With a learned potential, on slabs that it relaxed and DFT didn't, we obtain for K3PO4 (Pnma) a mean surface energy of the equilibrium shape, from slabs that a learned potential relaxed and DFT didn't of 0.43 J/m², a share of the equilibrium shape on its main form of face, from slabs that a learned potential relaxed and DFT didn't of 51 %, a flatness of the equilibrium shape, from slabs that a learned potential relaxed and DFT didn't of 1.02, an elongation of the equilibrium shape, from slabs that a learned potential relaxed and DFT didn't of 1.15 and a sphericity of the equilibrium shape, from slabs that a learned potential relaxed and DFT didn't of 0.87.
Calculations on LiB6C (Cmce) with HSE yield a calculated band gap of 3.31 eV.
With r²SCAN, we obtain for NdErNi (Cmcm) a shear modulus of 21 GPa and a Young's modulus of 55 GPa.
With r²SCAN, we obtain for Cd2SnO4 (Pbam) a net magnetic moment of 0.00 μB/atom.
Calculations on SnSe (Pnma) with HSE06+D3 yield a net magnetic moment of 0.00 μB/atom.
Calculations on Ba3Ni2O6 (I4/mmm) with r²SCAN yield a density of 6.32 g/cm³, an energy above competing phases of 94 meV/atom, a cohesive energy of 5.00 eV/atom and a states at Fermi level of 0.35 per eV per atom.
With r²SCAN, we obtain for the (101) facet of defect chalcopyrite CdAl2S4 (I-4) (remark: may be polar) a surface energy of 0.62 J/m2.
With r²SCAN, we obtain for ZnAlAsS (Pmn2_1) a density of 3.91 g/cm³ and an energy above competing phases of 1 meV/atom.
Calculations on Ta22TlGa5SnC16 (P3m1) with r²SCAN yield a lowest plasma frequency of any direction of 0.82 eV, a highest plasma frequency of any direction of 3.38 eV, a plasma frequency along a of 3.38 eV, a plasma frequency along b of 3.38 eV, a plasma frequency along c of 0.82 eV and a root-mean-square Fermi velocity of 3.88 10⁵ m/s.
With r²SCAN, we obtain for the (112) facet of Pd4Se (P-42_1c) (remark: on the Pd side of (112), next to Pd) a barrier to splitting gaseous CH4 in r2SCAN of 0.65 eV, a barrier to splitting adsorbed CH4 in r2SCAN of 0.78 eV, a transition-state energy for splitting CH4 in r2SCAN of 0.65 eV and an energy of CH4's fragments side by side in r2SCAN of 0.23 eV.
Calculations on α-Pb3V2O8 (C2) with r²SCAN yield a formation energy of -2.08 eV/atom. When Pb3V2O8 (P21/c) is measured, the formation enthalpy is -2374 kJ/mol, or -1.893 eV/atom (298 K).
With r²SCAN, we obtain for Ni3Pd (I4/mmm) a mean energy of a set of vacancies of 1.24 eV.
With r²SCAN, we obtain for the (10-1) facet of LaAl3O6 (C2/c) a surface energy of 0.85 J/m2.
With r2SCAN+rVV10, we obtain for NbPdTe5 (Pnma) a formation energy of -0.41 eV/atom.
Calculations on NaSr5Ca2MnMo7O32 (P2) with r2SCAN+rVV10 yield a shear modulus of 35 GPa and a Young's modulus of 91 GPa.
Calculations on Co16MoO4(TeO6)4(TeO3)3 (P1) with r2SCAN+U+rVV10 yield a volume of 12.2 Å³/atom.